DFT results

With rev-vdW-DF2, we obtain for the reaction Mo(PhMe)2(g) + 14 HCOOH(g) → Mo(s) + 28 CO(g) + 22 H2(g) (remark: this method missed its lab check, putting depositions too far uphill) a reaction energy (electronic) of 34.38 eV, a reaction Gibbs energy at 200 °C with all gaseous species at partial pressures of 1 bar of 5.23 eV, a reaction Gibbs energy at 300 °C with all gaseous species at partial pressures of 1 bar of 0.35 eV and a reaction Gibbs energy at 400 °C with all gaseous species at partial pressures of 1 bar of -4.55 eV.
Calculations on the reaction Rh(C2H4)2(acac)(g) + 9/2 CH3CH(CH3)OH(g) → Rh(s) + Hacac(g) + 9/2 CH3C(CH3)O(g) + 4 CH4(g) (Hacac: acetylacetone (enol), acac: acetylacetonate) with r2SCAN+rVV10//rev-vdW-DF2 (remark: this method missed its lab check, putting depositions too far uphill) yield a reaction energy (electronic) of -1.26 eV, a reaction Gibbs energy at 200 °C with all gaseous species at partial pressures of 1 bar of -4.89 eV, a reaction Gibbs energy at 300 °C with all gaseous species at partial pressures of 1 bar of -5.54 eV and a reaction Gibbs energy at 400 °C with all gaseous species at partial pressures of 1 bar of -6.18 eV.
With RPBE//rev-vdW-DF2, we obtain for the reaction Ru(cymene)(tmm)(g) + 19 O2(g) → Ru(s) + 14 CO2(g) + 10 H2O(g) (cymene: p-cymene, tmm: trimethylenemethane) (remark: this method missed its lab check, putting depositions too far uphill) a reaction energy (electronic) of -77.83 eV, a reaction Gibbs energy at 200 °C with all gaseous species at partial pressures of 1 bar of -79.78 eV, a reaction Gibbs energy at 300 °C with all gaseous species at partial pressures of 1 bar of -80.27 eV and a reaction Gibbs energy at 400 °C with all gaseous species at partial pressures of 1 bar of -80.78 eV.